Computed values

With PBEsol, we obtain for SiGe(100) (space group I-4m2, #119) (7.9 Å layer with hydrogen surface passivation) a surface formation energy with respect to the bulk and H2 molecules of 0.266 J/m².
With PBEsol, we obtain for germanium(110) (space group Ia-3, #206) (9.8 Å layer with hydrogen surface passivation) a surface formation energy with respect to the bulk and H2 molecules of 0.427 J/m².
Calculations on β-carborundum(110) (6.2 Å layer with hydrogen surface passivation) with rSCAN (remark: doubtful: it includes the strain energy of another functional's geometry) yield a surface formation energy with respect to the bulk and H2 molecules of -0.090 J/m².